compound; system; theory; remark; QTAIM charge of the attacked C center [e]; Bader charge of the double bond's other C [e]; Bader charge q of the F from the incoming molecule [e]; partial charge (Bader) on the transferred H [e]
hydrogenated amorphous carbon (a-C:H) with 36% H (modelled as C96H54); reaction C=C + HF → C(F)-CH of one molecule with one C=C bond, at one 1.35 Å bond picked for a low transition state, with the attacked C bonded to 3 C, and the double bond's other C to 3 C at angles of 109° and 115° to the bond, with the molecule beside it, before it reacts; r2SCAN+rVV10; the glass is a bond-switching model; -0.02; -0.16; -0.80; 0.71